Calculated properties

r2SCAN run on Cd2ZnS2Se in R3, P substituting for Se (next to 4 Cd), 1 in 4 finished: computed widest gap near the Fermi level = 1.272 eV, computed gap between filled and empty levels = 0.000 eV
LDA run on MoCS in Cmc21, (010) surface, 10.1 Å film finished: work function = 4.87 eV
HSE06 run on BiPtCa4O in I4mm, nitrogen atom occupying an oxygen lattice site (N_O), on 1 of 5 sublattice sites finished: density of states within about 0.4 eV of the Fermi level = 0.266 states/eV per atom
r2SCAN run on ZnCaSi (11-20) surface in P63/mmc, film thickness 10.4 Å finished: surface energy = 1.25 J/m2